Simulation summary

crystal	symmetry	case	theory	remark	result
InGaZnO4	P2/m	Mg on Zn's site next to interstitial F, Ga and Zn ordered in rows, charge 0, spin 1/2, about C1 symmetry, nucleus: In with 6 O at 2.16 to 2.23 Å, 5.09 Å from the atom with the most spin	DD-PBE0 on HSE06 geometries	a lower, rearranged state exists	¹¹⁵In nuclear quadrupole coupling constant 193 MHz; local spin population from Voronoi analysis -0.001 electrons
bixbyite In2O3	Ia-3	Fe on In's site, charge +2, spin 3/2, on the In site with 6 O at a mean 2.18 Å, about S6 symmetry, nucleus: In with 6 O at 2.10 to 2.33 Å, 3.33 Å from the atom with the most spin, mean of 6 alike	HSE06	the sign means little, as η is near 1	¹¹⁵In nuclear quadrupole coupling constant 178 MHz; asymmetry parameter of the electric-field-gradient (EFG) tensor 0.98